DFT results

[r2SCAN meta-GGA] tetragonal Be₁₂Ta in I4/mmm, #139: interband ε2 (3 eV) = 14, interband ε2 (5 eV) = 12
[r²SCAN+rVV10] tetragonal Cs₅P₂I in I4/mcm, #140: hole mass (in the ab plane) = 0.54 m_e
[r2SCAN meta-GGA] orthorhombic PtPd₂Zr in Cmcm, #63: mean interband ε2 from 800 to 2500 nm = 21
[r2SCAN meta-GGA] orthorhombic ZnAuSc in Immm, #71: unscreened plasma energy of free electrons = 4.70 eV, least unscreened plasma energy over polarisations = 4.15 eV, lowest plasmon = 12.15 eV, plasmonic quality −ε1/ε2 at 633 nm = 0.33, sunlight absorbed by an opaque piece = 40 %, daylight through a 10 nm film = 33 %
[r2SCAN meta-GGA] La2PtGa10 in I4/mmm: plasma frequency = 3.37 eV, rms Fermi velocity = 6.23 ×10⁵ m/s, resistivity times mean free path = 30.5 ×10⁻¹⁶ Ω m², lowest plasma frequency = 2.33 eV, highest plasma frequency = 3.78 eV, resistivity times mean free path along best axis = 25.3 ×10⁻¹⁶ Ω m²
[r²SCAN+U] monoclinic Ir₃NiO₆ in P2/m, #10: elastic constant (C11) = 500 GPa, elastic constant (C12) = 194 GPa, elastic constant (C13) = 108 GPa, elastic constant (C22) = 381 GPa, elastic constant (C23) = 130 GPa, elastic constant (C33) = 393 GPa
[r2SCAN meta-GGA] AgMnOTe in P4/nmm: states at Fermi level with spin-orbit coupling = 0.23 per eV per atom
[r²SCAN+rVV10] triclinic CuBiRbBr₆ in P1, #1: nearest neighbours (Cu–Br) = 2.43 Å, nearest neighbours (Bi–Br) = 2.74 Å, nearest neighbours (Rb–Br) = 3.36 Å
[r2SCAN meta-GGA] hexagonal Al₃UC₃ in P6₃/mmc, #194: mean Bader basin volume (U) = 18.3 Å³, mean Bader basin volume (Al) = 4.4 Å³, mean Bader basin volume (C) = 18.7 Å³
[r2SCAN meta-GGA] rhombohedral In₂Au₂Mg₂Ca in R3̄m, #166: nearest neighbours (Mg–Au) = 2.73 Å, nearest neighbours (Au–In) = 2.74 Å, nearest neighbours (Ca–In) = 3.30 Å
[r²SCAN+SOC] Y2GeBr2 in R-3m: valence spin splitting = 0.00 meV, valence spin splitting coefficient α = 0.00 eV Å, conduction spin splitting = 0.00 meV, conduction spin splitting coefficient α = 0.00 eV Å
[r²SCAN+rVV10 shifted to the HSE06 gap] orthorhombic C₄H₁₀I₃NOPb in P2₁2₁2₁, #19: onset of direct absorption at 1 per μm = 4.11 eV, calculated onset above band gap = 0.28 eV, onset of direct absorption at 10 per μm = 4.15 eV, direct absorption at 589 nm = 0.00 per μm, efficiency of an ideal solar cell 0.5 μm thick by direct absorption = 0.0 %